Computed values

(11-20)-oriented BP surface (space group #166), d_slab = 8.1 Å; GGA-PBEsol; ionization energy 5.37 eV